Simulation summary

crystal & system & functional & remark & result \\
\hline
amorphous InGaZnO4 & reaction In-O + H2O → In-OH + H-O of one molecule with one In-O bond, at one 2.09 Å bond picked as typical, with the attacked In bonded to 5 O, and the leaving O to 1 Ga, 1 Zn and 1 In at angles of 102° and 137° to the bond & r2SCAN+rVV10 & barely checked against measurements; a learned potential made the glass; other bonds change too; probably about 0.2 eV too low, to judge by coupled cluster on molecules; the search is unsure in glasses with a metal; includes the molecule's move from another atom, where it may react more easily; the attacked bond doesn't fully break & activation barrier (from the molecule's lowest state beside the bond) 1.49 eV \\
(101) surface of α-cristobalite SiO$_2$ with a single-silanol density of 4.9 nm⁻² & etch step (*O)2HfF2 + H2O(g) → (*O)HfF2(OH) + *OH (H2O breaking the Hf-O back bond; once the site has reacted with 1 HF; Hf in place of the reacting Si atom; the site also has a dative bond to *OH), 1.63 nm² cell & r2SCAN+rVV10 & - & length of the new Hf-O bond in the product 1.96 Å; length of the new O-H bond in the product 0.98 Å \\
Cl-terminated Si(001)-(2×1) with rebonded SB steps & reaction H(g) + Cl* → HCl(g) (abstraction by a radical) at a surface Si atom that is rebonded to a step, 4.73 nm² cell & transition-state theory on r2SCAN+rVV10 & this method missed its lab check on barriers & log10 of the rate of crossing the barrier in s⁻¹ (from the gas at 1 Torr, per free site, 400 °C) 4.5; log10 of the rate of crossing the barrier in s⁻¹ (from the gas at 1 Torr, per free site, 600 °C) 4.8; log10 of the rate of crossing the barrier in s⁻¹ (from the gas at 1 Torr, per free site, 800 °C) 5.1; log10 of the rate of crossing the barrier in s⁻¹ (from the gas at 1 Torr, per free site, 1000 °C) 5.2 \\
pristine Cu(111) & reaction C4H9S* → C4H8 + SH* at a full inhibitor layer of butanethiol (bound by BuSH → C4H9S* + ½ H2; 6.1 per nm²), 1.48 nm² cell & r2SCAN+rVV10 & this method missed its lab check on layers' densities and losses; a higher saddle may lie on the way; its electronic state is in doubt & activation barrier 2.07 eV \\
β-Si3N4(0001) with 6.0 OH and 6.0 NH per nm², carrying the product of O-H* + Ru(EtCp)2 → O-Ru(EtCp)* + EtCpH & H2 adsorbed, 1.50 nm² cell, gas at 10 Pa & transition-state theory on r2SCAN+rVV10 & not checked against measurements; includes a rearrangement of the surface; the slab has a lower form & log10 of the equilibrium fractional coverage by the intact molecule, ignoring reactions (250 °C) -6.5 \\
cyclo[CH(SiH$_3$)CHCHCHCH]* → Cp(ads) + SiH$_3$* on the Ni/Si-terminated (111) surface of NiSi & - & RPBE//rev-vdW-DF2 & not checked against measurements & reaction energy (each species adsorbed separately) -0.74 eV \\
monoclinic HfO$_2$ & ($\mathrm{H_{i}}$ + $\mathrm{Sn_{Hf}}$) complex, charge 0, spin 1/2, about C1 symmetry, nucleus: Hf with 7 O at 2.06 to 2.23 Å, 3.95 Å from the atom with the most spin & HSE06 hybrid DFT & this charge is never the stable one; the isotropic part lacks core polarization & isotropic ¹⁷⁷Hf hyperfine coupling a 7.07 MHz; axial ¹⁷⁷Hf hyperfine coupling b (A∥ = a + 2b) 0.77 MHz \\
hydrogenated amorphous silicon carbonitride (SiCN:H) with 39% H (modelled as Si36N22C28H54) & reaction Si-N + H2O → Si-OH + H-N of one molecule with one Si-N bond, at one 1.75 Å bond picked for a low transition state, with the attacked Si bonded to 1 H and 3 N, and the leaving N to 3 Si at angles of 113° and 122° to the bond & r2SCAN+rVV10 & not checked against measurements; the glass is a bond-switching model & energy of the molecule beside the bond before it reacts (relative to the free gas and the empty glass) -0.39 eV \\
reaction Ru(dmbd)(CO)3* → Ru(dmbd)(CO)2* + CO* on Ru(10-11) & dmbd: 2,3-dimethylbutadiene & harmonic transition-state theory on rev-vdW-DF2 & this method missed its lab check on barriers; it probably has a faster way to split & log10 of the forward rate constant in s⁻¹ (200 °C) 12.5; log10 of the forward rate constant in s⁻¹ (300 °C) 12.6; log10 of the forward rate constant in s⁻¹ (400 °C) 12.6; log10 of the backward rate constant in s⁻¹ (300 °C, per site at unit coverages) 6.8; log10 of the reaction probability per collision from the gas (300 °C) 0.0 \\
free pair of neutral calcium and tungsten atoms & lowest electronic state found, the interaction energy over the bare nuclei's repulsion & scalar-relativistic r2SCAN & not checked against measurements; lacks spin-orbit coupling, which matters here & screening function (1.6 Å apart) 0.000682; screening function (1.8 Å apart) 0.000296; screening function (2 Å apart) 0.000128; screening function (2.2 Å apart) 2.81e-05; screening function (2.4 Å apart) -3.32e-05; screening function (2.6 Å apart) -0.000105 \\